At the DFT-r2SCAN level, scheelite yttrium niobate (-1.5% strain applied along the [001] axis) shows a total energy per atom referenced to zero strain of 1.746 meV per atom and a uniaxial stress (+ tensile, − compressive) of -3.043 GPa.
According to DFT-r2SCAN, La4S2TeSeH4 in C2/m, #12 ((010) plane strained biaxially by +1.5%) has a static dielectric constant ε_0 of 15.9.
At the WC level, Ta2Nb2CN in P3m1, #156 shows a cell volume per atom of 13.6 Å³/atom.
According to HISS, Al6GaP4As3 in R3m, #160 has a theoretical VBM–CBM gap of 2.02 eV.